compound & symmetry & system & functional & remark & result & measured \\
\hline
BNi$_2$Pt & Cmcm, orthorhombic & - & mBEEF & - & cell volume per atom 10 Å³/atom & - \\
ordered Sn$_{0.5}$Ge$_{0.5}$Te & Cm, monoclinic & - & SevenNet-l3i5 (machine-learned potential) & - & E$_{form}$ -0.2 eV atom⁻¹ & - \\
CdSe & P4$_2$/mnm, tetragonal & (0 0 1) facet, 10.8 Å film & HSEsol & - & calculated band gap 2.0 eV & bulk CdSe (hexagonal): band gap 1.75 eV (A valence band) \\
La$_2$OS$_2$ & - & film with its surfaces parallel to the (010) planes, about 8 Å thick (on the ordered crystal's own axes), with Se for the outermost S & HSE06 & - & ionization potential (IP) 5.3 eV & - \\
YIrZn & P31m & Gd substituting for Y, 1 in 9 & r²SCAN & - & DOS within ~0.4 eV of E$_F$ 0.448 states/eV per atom; spin polarization near the Fermi level 1.94 %; total spin magnetic moment of the cell 7.145 μ_B; highest spin moment of any atom 7.076 μ_B & - \\
S$_3$SeTaTl$_3$ & R3m, rhombohedral & Hg substituting for Tl, 1 in 12 & r²SCAN & - & total spin magnetic moment of the cell 1 μ_B; highest spin moment of any atom 0.292 μ_B & - \\
SSeTeZn$_3$ & Imm2, orthorhombic & (1 0 0) facet, 4.0 Å film & HSE06@PBE & - & electron affinity (EA) 3.0 eV & - \\
OsHBrCl5 & Cm & - & r2SCAN+D3(BJ) & doubtful & conduction-band effective mass 1.33 m_e & - \\